DFT results

GaSb in Cmcm was studied in r2SCAN (remark: doubtful: it relaxed to a cell whose proportions differ from the given one's by over 8%), where its density of states within about 0.2 eV of the Fermi energy equals 0.425 states/eV per atom, its Fermi-surface average of v_F equals 8.823 10⁵ m/s and its ΔE relative to the WZ phase equals 256.8 meV atom⁻¹. Within mBEEF, rhombohedral Ge3Pb6C in R3m, rhombohedral is found to have a density of states within about 0.2 eV of the Fermi energy of 0.234 states/eV per atom. Within r2SCAN, RuNb3C2N2 in P3m1 is found to have a density of states within about 0.2 eV of the Fermi energy of 0.427 states/eV per atom. monoclinic AgCo2Cu2Al5 in C2/m, monoclinic was studied in r2SCAN, where its density of states within about 0.2 eV of the Fermi energy equals 0.436 states/eV per atom. Within r2SCAN, Ti3VPt2Si3 in P3m1 (remark: doubtful: the average over energy may be far from the value at the Fermi level itself, and can even change the other way) is found to have a density of states within about 0.2 eV of the Fermi energy of 0.644 states/eV per atom. Within PBEsol, cubic Cs2NaZnF6 in Fm-3m, cubic (+0.5% biaxial strain in the (111) plane) (remark: doubtful: the average over energy may be far from the value at the Fermi level itself, and can even change the other way) is found to have a density of states within about 0.2 eV of the Fermi energy of 0.955 states/eV per atom. Within PBEsol, hexagonal Sc3CoSn3Ge2 in P-62m, hexagonal is found to have a density of states within about 0.2 eV of the Fermi energy of 0.847 states/eV per atom. Within HSE06, monoclinic CrRu2Rh6 in C2/m, monoclinic is found to have a density of states within about 0.2 eV of the Fermi energy of 0.748 states/eV per atom. orthorhombic YTiAu6 in Pmm2, orthorhombic was studied in WC, where its density of states within about 0.2 eV of the Fermi energy equals 0.526 states/eV per atom. Within r2SCAN, tetragonal TiZnAu in I4mm, tetragonal is found to have a density of states within about 0.2 eV of the Fermi energy of 0.498 states/eV per atom, a Fermi-surface average of v_F of 5.666 10⁵ m/s, a spin polarisation of the electronic states near the Fermi level of 3.73 % and a largest local magnetic moment (spin contribution) of 0.771 μ_B. Within r2SCAN, rhombohedral Al3S2 in R-3m, rhombohedral is found to have a density of states within about 0.2 eV of the Fermi energy of 0.373 states/eV per atom, a C11 of 108.6 GPa, a C12 of 35.82 GPa, a C13 of 58.87 GPa, a C33 of 153.5 GPa and a C44 of -3.89 GPa. Within HSE06, cubic VMo3 in Fm-3m, cubic (at 5 GPa) is found to have a density of states within about 0.2 eV of the Fermi energy of 0.398 states/eV per atom and a Fermi-surface average of v_F of 7.948 10⁵ m/s. monoclinic SnSeTe in C2/m, monoclinic was studied in HSE06 (remark: doubtful: the average over energy may be far from the value at the Fermi level itself, and can even change the other way), where its density of states within about 0.2 eV of the Fermi energy equals 0.290 states/eV per atom. Within LDA+U, trigonal CuZnInO3 in P3m1, trigonal is found to have a density of states within about 0.2 eV of the Fermi energy of 0.507 states/eV per atom. Within HISS, orthorhombic MnFeZn4 in Immm, orthorhombic (+1.12% shear strain between [100] and [001]) is found to have a density of states within about 0.2 eV of the Fermi energy of 0.192 states/eV per atom, a spin polarisation of the electronic states near the Fermi level of -20.45 % and a largest local magnetic moment (spin contribution) of 4.165 μ_B. rhombohedral Ti2CuAl4 in R-3m, rhombohedral (on the lattice of Pt2CuAl4) was studied in LDA, where its density of states within about 0.2 eV of the Fermi energy equals 0.553 states/eV per atom.